Computed values

When the recoil ejection of Ga from the surface of bare GaN(10-10) (kick along the outward normal to the Ga atom, which has 3 Ga-N bonds to the surface and lies 0.26 Å below the highest atom, 0.99 nm² cell at 0 K) is calculated with r²SCAN molecular dynamics (remark: not checked against measurements; from the kinematics of one elastic head-on hit from behind, so not a sputtering threshold), the minimum He ion energy needed to transfer the threshold recoil energy is 49.5 eV, the minimum Ne ion energy needed to transfer the threshold recoil energy is 14.6 eV, the minimum Ar ion energy needed to transfer the threshold recoil energy is 11.0 eV, the minimum Kr ion energy needed to transfer the threshold recoil energy is 10.2 eV, the minimum Xe ion energy needed to transfer the threshold recoil energy is 11.2 eV and the min. e-beam energy for threshold recoil is 258 keV.